DFT results

At the LC-ωPBE-D3(BJ)/SMD//B3LYP-D4 level, the aqueous cleavage of the Si-Si bond of SiH2-SiH2 in the ring SiH2(SiH2)4 (a cluster model of amorphous silicon) by HF2⁻ (3 further explicit waters, etchant at 1 mol/L, associative path) (remark: this method missed its lab check; the change with temperature is unreliable; rough, as its top isn't a saddle) shows a base-10 logarithm of the per-bond Eyring rate in s⁻¹ at 80 °C and an etchant concentration of 1 mol L⁻¹ of -4.1.

According to r2SCAN-D4/SMD//B3LYP-D4, the aqueous cleavage of the Si-Si bond of SiH(SiH3)(OH)-SiH3 (a cluster model of silicon) by H3PO4 (3 further explicit waters, etchant at 1 mol/L, direct path with no adduct) (remark: this method missed its lab check; the change with temperature is unreliable) has a base-10 logarithm of the per-bond Eyring rate in s⁻¹ at 80 °C and an etchant concentration of 1 mol L⁻¹ of -4.6 and a base-10 logarithm of the per-bond Eyring rate in s⁻¹ at 160 °C and an etchant concentration of 1 mol L⁻¹ of -3.4.

According to PBE0-D3(BJ)/SMD//B3LYP-D4, HF2⁻-induced rupture of the Si–Si bond in the model SiGe cluster Si(GeH3)2(OH)-SiH3 in water (1 M etchant, 3 more waters treated explicitly, associative channel) (remark: this method missed its lab check; the change with temperature is unreliable) has a base-10 logarithm of the per-bond Eyring rate in s⁻¹ at 80 °C and an etchant concentration of 1 mol L⁻¹ of -0.7.

According to ωB97M-V/C-PCM//B3LYP-D4, aqueous In-N scission with H3PO4 as the etching species (In(OH)2(H2O)-NHIn(OH)2(H2O) cluster for InN) (3 added explicit waters, c(etchant) = 1 mol/L, via initial addition of the new group to the metal) (remark: this method missed its lab check; the change with temperature is unreliable; the metal has fewer neighbors than in many solids, so may react far more easily than its film; the metal may hold too few waters; ωB97M-V's barriers on metals are below measured ones; forms with a further bridge, which can be much lower, were left out) has a base-10 logarithm of the per-bond Eyring rate in s⁻¹ at 80 °C and an etchant concentration of 1 mol L⁻¹ of 0.5 and a base-10 logarithm of the per-bond Eyring rate in s⁻¹ at 160 °C and an etchant concentration of 1 mol L⁻¹ of 2.7.

At the r2SCAN-D4/SMD//B3LYP-D4 level, Si-Si scission by HF2⁻(aq) (Si model cluster: SiH2(SiH3)-SiH3) (1 M etchant, 3 more waters treated explicitly, associative channel) (remark: this method missed its lab check; the change with temperature is unreliable; rough, as its top isn't a saddle) shows a base-10 logarithm of the per-bond Eyring rate in s⁻¹ at 80 °C and an etchant concentration of 1 mol L⁻¹ of -4.5.

At the r2SCAN-D4/SMD//B3LYP-D4 level, aqueous In-O scission with HF as the etching species (In(OH)2(H2O)-OIn(OH)2(H2O) cluster for In2O3) (3 added explicit waters, c(etchant) = 1 mol/L, via initial addition of the new group to the metal) (remark: this method missed its lab check; the change with temperature is unreliable; the metal has fewer neighbors than in many solids, so may react far more easily than its film; the metal may hold too few waters; ωB97M-V's barriers on metals are below measured ones; forms with a further bridge, which can be much lower, were left out) shows a base-10 logarithm of the per-bond Eyring rate in s⁻¹ at 80 °C and an etchant concentration of 1 mol L⁻¹ of 4.2.

At the DLPNO-CCSD(T)/CBS//B3LYP-D4 plus ωB97M-V/SMD solvation level, the reaction [Al(OH)3–NH2]⁻(aq) + HF(aq) (Al–N cleavage, cluster model of AlN in alkali) (3 added explicit waters, c(etchant) = 1 mol/L, via initial addition of the new group to the metal) (remark: this method missed its lab check; the change with temperature is unreliable; the metal has fewer neighbors than in many solids, so may react far more easily than its film; the metal may hold too few waters; ωB97M-V's barriers on metals are below measured ones) shows a base-10 logarithm of the per-bond Eyring rate in s⁻¹ at 80 °C and an etchant concentration of 1 mol L⁻¹ of 11.7.

According to PBE0-D3(BJ)/SMD//B3LYP-D4, V–O bond cleavage in VO(OH)2-OVO(OH)2 (a cluster model of V2O5) by F⁻ in aqueous solution (3 added explicit waters, c(etchant) = 1 mol/L, via initial addition of the new group to the metal) (remark: this method missed its lab check; the change with temperature is unreliable; the metal has fewer neighbors than in many solids, so may react far more easily than its film; the metal may hold too few waters; ωB97M-V's barriers on metals are below measured ones; forms with a further bridge, which can be much lower, were left out) has a base-10 logarithm of the per-bond Eyring rate in s⁻¹ at 80 °C and an etchant concentration of 1 mol L⁻¹ of 6.0.